Computed values

According to r2SCAN, AlN: AlN with 1 C added, and 1 Al and 2 N removed, in charge state +1, structure 9de0c1 has a net change in energy since the start of -3.55 eV.
According to PBEsol, SiO2: α-quartz with 2 H added, structure e60bbc has a net change in energy since the start of -0.89 eV.
According to PBEsol, MoS2: monolayer MoS2 with 3 H added and 1 S removed, structure 1e426b has a net change in energy since the start of -1.46 eV.
At the PBEsol level, Ge: germanium with 1 F and 1 Ge added, in charge state +1, structure 0ec799 shows a net change in energy since the start of -0.99 eV.